[DFT-HSE06] Ba2SnAsP in P21/m: calculated Eg^dir = 0.56 eV, calculated band gap with SOC = 0.43 eV, calculated minimum direct band gap with spin-orbit coupling = 0.55 eV